First-principles data

PbZrS<sub>3</sub> (010) in No. 62 (7.4 Å film) was studied in DFT (PBEsol), where its electron affinity (EA) equals 4.37 eV.

Within PBE+D3(BJ), a 2D form of HfZrS<sub>2</sub>Se<sub>2</sub> in No. 8 (3 layers) is found to have a mean nearest-neighbour distance of 2.583 Å, an out-of-plane distance between the outermost atoms of 14.89 Å and an average layer-to-layer distance of 5.919 Å.

Within DFT (PBE), a Zn-on-In substitution in InBP<sub>2</sub> in No. 115 (1 in 8) is found to have a ΔE<sub>sub</sub> of -0.66 eV.

A Cl-on-Se substitution (next to 4 Mg and 2 Zn) in MgZnSe<sub>2</sub> in No. 123 (1 in 16) was studied in DFT (PBEsol), where its electronic DOS in a window of about ±0.4 eV centered on the Fermi energy equals 0.054 states/eV per atom.